DFT results

compound & case & theory & result \\
\hline
gaseous BH2Ph & name: phenylborane & ωB97X-D3(BJ) & B(center)–H(ligand) distance 1.201 Å; B(center)–C(ligand) distance 1.541 Å; C–B–H valence angle 120 °; angle subtended at B by two H atoms 119 ° \\
gaseous BH2(NCO)⁻ & doublet, anion of: (isocyanato)borane & ωB97X-D3(BJ) & B(center)–H(ligand) distance 1.206 Å; d(B–N) 1.476 Å; angle subtended at B by two H atoms 124 °; H–B–N valence angle 118 ° \\
gaseous BHMeCl & name: chloro(methyl)borane & ωB97X-D3(BJ) & B(center)–H(ligand) distance 1.194 Å; d(B–C) 1.556 Å; d(B–Cl) 1.755 Å; C–B–Cl valence angle 121 °; C–B–H valence angle 123 °; Cl–B–H valence angle 116 ° \\
gaseous BH2(OEt) & name: ethoxyborane & ωB97X-D3(BJ) & B(center)–H(ligand) distance 1.197 Å; d(B–O) 1.344 Å; angle subtended at B by two H atoms 123 °; H-B-O bond angle (min.) 117 °; largest H–B–O bond angle 120 ° \\